Simulation summary

formula; space group; theory; result
antimony tribromide; P6_3; r²SCAN+D3; "effective hole mass m_h* along the direction of largest mass 3.999 m0; VB1–VB2 splitting at the VBM 0.13 eV; ⟨m*⟩(heavier carrier)/⟨m*⟩(lighter carrier) 4.29; max(⟨m_e*⟩, ⟨m_h*⟩) 3.68 m0"
Hg2Mn4Sr3P6; C2/m; r²SCAN+rVV10; "effective hole mass m_h* along the direction of largest mass 6.68 m0; VB1–VB2 splitting at the VBM 0.04 eV; minimum energy separation to the next conduction band for states near the CBM 0.00 eV; smallest separation ΔE_min to the next band for near-edge hole states 0.00 eV; magnitude of the exchange splitting of the conduction band edge 0.00 eV; depth of the highest opposite-spin valence state below the valence band maximum 0.00 eV"